Computed values

HSE12s+SOC gives the (010) surface of GaAl$_{2}$P$_{2}$Sb (No. 8) (t$_{film}$ = 10.0 Å) a calculated band gap of 1.4 eV.
HSE12s+SOC predicts that the (010) surface of BaPtAuBiSb (No. 11) (t$_{film}$ = 9.6 Å) has a calculated band gap of 0.0 eV.
r²SCAN gives the (0001) surface of Mo2Cr (P-3m1) (13.2 Å film) a calculated band gap of 0.0 eV.
HISS gives the (100) surface of RaBiO2I (Cmcm) (12.3 Å film) a calculated band gap of 2.7 eV.